Calculated properties

Task: estimate the PBE0@PBE result for a two-dimensional structure of WSe<sub>2</sub> (tungsten selenide).
Answer: electron affinity 2.82 eV

Q: What does DFT-PBE give for a two-dimensional structure of In<sub>2</sub>Ga<sub>2</sub>SSe<sub>3</sub> (remark: doubtful)?
A: The electron affinity is 4.56 eV.

Task: estimate the rev-vdW-DF2 result for a two-dimensional structure of MoTe<sub>2</sub> (molybdenum telluride).
Answer: electron affinity 3.96 eV

Task: estimate the DFT-PBEsol result for a sheet of SnCl2.
Answer: electron affinity 4.39 eV